PTa [I4₁md, tetragonal], substrate-free layer, 0.57 nm thick, parallel to the (001) plane, 4 atomic layers, unlike faces with the top one Ta-terminated, with 9 H atoms/nm² adsorbed in an ordered layer on the top face, 300 K, current along the more conductive in-plane <100> axis; PBEsol on rescaled r2SCAN geometries (remark: not checked against measurements; the relaxation wasn't fully converged; functionals differ widely on its moments); ballistic conductance divided by width (G_b/W): 4.99 G₀/nm; ballistic conductance per unit cross-sectional area: 0.683 ×10¹⁵ S/m²; area-normalized ballistic conductance relative to bulk: 13.4; bulk-normalized conductivity (CRTA, same τ as bulk): 8.26; ballistic conductance relative to the clean film along the same crystal direction: 0.920
Si₀.₅Ge₀.₅(100) terminated with OH on the Si and H on the Ge of every mixed Si–Ge dimer, in an alternating arrangement along the row, recoil ejection of Si(OH) from the surface, kick along the outward normal to the group Si(OH) as a whole, which has 2 Si-Ge and 1 Si-Si bonds to the surface and whose Si lies 2.13 Å below the highest atom, 1.22 nm² cell at 0 K; DFT (r2SCAN) (remark: Bader's method divides the host's own bonds unreliably); pre-recoil Bader charge Q_B of the Si that receives the kick: 1.05 e; average Bader charge on the bonded Ge neighbours prior to recoil: 0.04 e; average Bader charge on the bonded Si neighbours prior to recoil: 0.04 e
Hf [P6₃/mmc, hexagonal], migration of the silver interstitial; DFT (r2SCAN) (remark: this method missed its lab check); highest saddle-point energy relative to the substitutional solute: 3.26 eV
Si–O bond-breaking reaction of HF with the zirconium silicate cluster SiF₃-OZr(OH)₃ in water, 3 further explicit waters, etchant at 1 mol/L, associative path; LC-ωPBE-D3(BJ)/SMD//B3LYP-D4 (remark: this method missed its lab check; includes the metal's uptake of water; the metal may hold too few waters; forms with a further bridge, which can be much lower, were left out); ΔG(separated reactants → adduct IM3) at 25 °C: -52.6 kJ/mol; free energy ΔG of the fourth reaction intermediate referenced to infinitely separated reactants (adduct, 25 °C): -50.3 kJ/mol; Gibbs energy at 25 °C of the fifth transition state, in which the silicon–oxygen bond breaks, measured from the separate reactants: -23.3 kJ/mol; ΔG(separated reactants → product complex) at 25 °C: -45.8 kJ/mol